Simulation summary

| Crystal | Symmetry | Functional | Result |
|---|---|---|---|
| CsNdNb$_2$O$_7$ | P4/mmm, #123 | DFT-r2SCAN | formation enthalpy -3.06 eV per atom |
| Ti$_5$RhGa$_6$ | Immm, #71 | DFT-r2SCAN | plasma energy ħω_p 2.96 eV; rms electron group velocity at E$_F$ 2.74 ×10⁵ m/s; ρ$_{0λ}$ product 16.5 ×10⁻¹⁶ Ω m²; lowest Drude plasma frequency 2.71 eV; plasma frequency along the direction where it is highest 3.32 eV; ρ$_{0λ}$ along the best axis 13.1 ×10⁻¹⁶ Ω m² |